1. aluminum monoselenide (AlSe) [P-6m2, no. 187]: r2SCAN+rVV10 net magnetization 0.0 μB/atom